Simulation summary

Calculations on monoclinic Mg<sub>2</sub>SbAs<sub>3</sub> [C2] with DFT-r2SCAN yield a theoretical E<sub>gap</sub> of 1.21 eV. With HISS, we obtain for tetragonal LuSbSe [I4/mmm] a theoretical E<sub>gap</sub> of 0.00 eV.